Computed values

| Compound | Case | Functional | Remark | NQCC C_Q for ¹⁷O [MHz] |
|---|---|---|---|---|
| InGaZnO4 in a low-density amorphous state at 5.24 g/cm³ | O atom (bonded to 3 In and 1 Zn; 3.44 Å from the defect) at an O vacancy (charge +2; the missing O was bonded to 1 In, 1 Ga and 1 Zn; nearest metals In at 2.2 Å, Zn at 2.2 Å, Ga at 2.8 Å, Zn at 3.1 Å and In at 3.5 Å) | LAK on r2SCAN geometries | such values missed their lab check; a learned potential made the glass; includes a lasting rearrangement of the glass | 3.64 |